Calculated properties

With N12, we obtain for the (0 0 1) FeSi-type GaPd surface (7.3 Å thin film) a workfunction of 4.19 eV.

With DFT-LDA, we obtain for the (0 0 1) monoclinic ZrCr$_2$S$_4$ surface in C2/m (16.2 Å thin film) a workfunction of 4.61 eV.

Calculations on the (100) surface of Ag4Cu3 in I4mm (4.2 Å film) with GGA-PBEsol (remark: doubtful) yield a workfunction of 4.31 eV.

With DFT-LDA, we obtain for the (1 1 0) cubic SnCoTcTi surface in F-43m (8.7 Å thin film) a workfunction of 4.62 eV.

Calculations on a (001) film of SrNi2In2 (about 10 Å thick (on the ordered crystal's own axes), with Al for the outermost In) with HISS+SOC yield a workfunction of 3.99 eV.

With GGA-PBEsol, we obtain for the (10-10) trigonal Sc$_3$AsS$_2$ surface in P-3m1 (9.6 Å thin film) a workfunction of 3.61 eV.

With HSE, we obtain for a (100) film of Ca3Mg2Al7 (about 14 Å thick (on the ordered crystal's own axes), with Ga for the outermost Al) (remark: doubtful: a label or description may not fit the structure that was computed) a workfunction of 3.36 eV.

With GGA-PBEsol, we obtain for the (0 1 0) monoclinic ordered Ga$_{0.6}$Al$_{0.4}$As$_{0.6}$Sb$_{0.4}$ surface in Cm (6.2 Å thin film) a workfunction of 4.94 eV.